Computed values

At the ωB97M-V//PBE0-D3(BJ) level, the gas-phase reaction CrCp(CO)2(NO) → CrCp(CO)(NO) + CO (remark: this method missed its lab check; unsure, as CCSD(T) disagrees; spin-contaminated; a ground state's spin is unsure) shows a BDE_298 of 115.2 kJ/mol, a Gibbs free energy of reaction at 298 K and 1 bar of 63 kJ/mol, a Gibbs free energy of reaction at 500 K and 1 bar of 27 kJ/mol and a Gibbs free energy of reaction at 700 K and 1 bar of -9 kJ/mol.
According to CCSD(T)//PBE0-D3(BJ), the gas-phase reaction MoCl5(NiPr2) → MoCl5 + NiPr2 (remark: not checked against measurements) has a BDE_298 of 139.5 kJ/mol.
At the r2SCAN-D4//PBE0-D3(BJ) level, the gas-phase reaction Si(OH)3 → Si(OH)2 + OH (remark: not checked against measurements) shows a BDE_298 of 351.0 kJ/mol.
At the r2SCAN-D4//PBE0-D3(BJ) level, the gas-phase reaction SnMeCl3 → SnCl3 + Me shows a BDE_298 of 256.4 kJ/mol.